With GGA-PBEsol, we obtain for Li2Lu2Pd2SiGe (P3m1, trigonal) (3 + 3 superlattice) a hole conductivity effective mass (directional harmonic mean) of 0.242 m0, a Voigt–Reuss–Hill shear modulus of 47.81 GPa, a Young's modulus (Voigt–Reuss–Hill average) of 124.8 GPa, a Poisson's ratio (Voigt–Reuss–Hill average) of 0.305, an aggregate compressional wave velocity V_P of 4.372 km/s and a transverse elastic wave velocity in the polycrystal of 2.317 km/s. With r²SCAN, we obtain for Rh2BiSbS2 (P21) (2 + 2 superlattice) a hole conductivity effective mass (directional harmonic mean) of 0.382 m0. Calculations on CaO2 (I4/mmm) with OFR2 (remark: doubtful) yield a hole conductivity effective mass (directional harmonic mean) of 1.923 m0. With MVS, we obtain for GdLuO3 (P-3m1, trigonal) (2 + 2 superlattice) a hole conductivity effective mass (directional harmonic mean) of 1.017 m0 and a highest spin moment of any atom of 6.749 μ_B. Calculations on AlGaN2 (P3m1) (2 + 2 superlattice) with r²SCAN yield a hole conductivity effective mass (directional harmonic mean) of 0.657 m0, a Voigt–Reuss–Hill shear modulus of 122.5 GPa, a Young's modulus (Voigt–Reuss–Hill average) of 306.2 GPa, a Poisson's ratio (Voigt–Reuss–Hill average) of 0.250, a H_V (empirical estimate) of 18.49 GPa and an aggregate compressional wave velocity V_P of 8.802 km/s. With HISS, we obtain for Ag2ScAlO4 (P2/m, monoclinic) (1 + 1 superlattice) a hole conductivity effective mass (directional harmonic mean) of 0.810 m0. Calculations on Ca2Pb4Te3Se3 (Pmmm, orthorhombic) (1 + 1 superlattice) with TASK (remark: doubtful) yield a hole conductivity effective mass (directional harmonic mean) of 0.226 m0. With r²SCAN, we obtain for CsAlAsH (P3m1, trigonal) (remark: doubtful) a hole conductivity effective mass (directional harmonic mean) of 1.125 m0. With BEEF-vdW, we obtain for Ga2Se2Te (I41md, tetragonal) a hole conductivity effective mass (directional harmonic mean) of 0.461 m0 and a median energy of optical transitions of 4.674 eV. With r²SCAN, we obtain for CdZn5Se6 (R3, rhombohedral) a hole conductivity effective mass (directional harmonic mean) of 0.328 m0. Calculations on Zn2HfSnO6 (R3) (2 + 2 superlattice) with mBJ yield a hole conductivity effective mass (directional harmonic mean) of 2.901 m0. With GLLB-SC, we obtain for BaHI (P4/nmm) a hole conductivity effective mass (directional harmonic mean) of 0.768 m0.